Computed values

| crystal | space group | theory | result |
|---|---|---|---|
| HfSnO4 | I-4m2 | GW (G₀W₀@r2SCAN) | computed Eg (direct) 5.76 eV; quasiparticle residue at the top of the valence band 0.77; renormalisation factor Z at the conduction-band minimum 0.83; computed SOC-corrected band gap 5.43 eV; computed direct band gap with SOC 5.76 eV |
| SrNpO3 | Imma | r2SCAN+U | number of electrons in occupied 6d states per Np atom 1.5; mean energy of the filled neptunium 6d states measured from the valence band edge -3.93 eV; number of electrons in occupied 5f states per Np atom 3.8; mean energy of the filled neptunium 5f states measured from the valence band edge -0.85 eV; number of electrons in occupied 2p states per O atom 4.9; mean energy of the filled oxygen 2p states measured from the valence band edge -3.11 eV |
| K2LaP2S7 | P21/c | r2SCAN+rVV10 | computed band gap Eg 2.63 eV |
| Zr4Rh3Au | Imm2 | r2SCAN meta-GGA | absorption cross section per unit volume of a small sphere in water from 400 to 700 nm 13 μm²/μm³; absorption cross section per unit volume of a small sphere in water from 700 to 1350 nm 5.1 μm²/μm³ |
| La2MgNbO6 | P21/c | r2SCAN meta-GGA | nearest-neighbour bond length d(Nb–O) 2.04 Å; nearest-neighbour bond length d(Mg–O) 2.07 Å; nearest-neighbour bond length d(La–O) 2.41 Å |
| Cu4ZrSe4 | I-42m | r2SCAN meta-GGA | Pugh's ductility index (B/G) 2.13; longitudinal wave velocity 4.30 km s⁻¹; S-wave velocity VS 2.31 km s⁻¹; mean sound speed 2.58 km s⁻¹; Debye temp. 279 K; theoretical minimum κL 0.66 W/mK |
| TaNb2VTe8 | R3m | r2SCAN+rVV10 | incompressibility 34 GPa |
| K3Na2ZnF9 | P-3m1 | r2SCAN meta-GGA | number of electrons in occupied 3p states per K atom 6.0; EF-referenced center of mass of the occupied K 3p partial DOS -10.06 eV; number of electrons in occupied 3d states per Zn atom 9.6; EF-referenced center of mass of the occupied Zn 3d partial DOS -5.12 eV; number of electrons in occupied 2p states per F atom 5.7; EF-referenced center of mass of the occupied F 2p partial DOS -1.56 eV |
| VTeSe4 | C2/m | r2SCAN+rVV10 | average atomic basin volume of vanadium from Bader analysis 10.4 Å3; average atomic basin volume of tellurium from Bader analysis 20.8 Å3; average atomic basin volume of selenium from Bader analysis 28.7 Å3 |
| Fr2AgCuF6 | I4/mmm | r2SCAN meta-GGA | me* in the ab plane 11 m_e; electron m* (∥ c) 0.65 m_e |
| Er3Si3O10F | P21/c | r2SCAN meta-GGA | mean net atomic charge of Er from Bader analysis 2.30 e; mean net atomic charge of Si from Bader analysis 3.32 e; mean net atomic charge of O from Bader analysis -1.60 e; mean net atomic charge of F from Bader analysis -0.81 e |
| Hf5CoZn4 | P4/mmm | r2SCAN meta-GGA | Co magnetic moment 1.59 μ_B |
| Mn3CrO6 | R-3 | r2SCAN+U | electron effective mass 2.80 m_e |
| C10H22I2N10NiS2 | P-1 | r2SCAN+rVV10 | formation enthalpy -0.11 eV/atom |
| La3Mg3Ni2 | C2/m | r2SCAN meta-GGA | perceptual lightness L* 80; a* value -1; b* 5; CIE 1976 a,b chroma 5 |
| Rb2BaCr3F12 | R-3m | r2SCAN+U | formation enthalpy -3.22 eV/atom |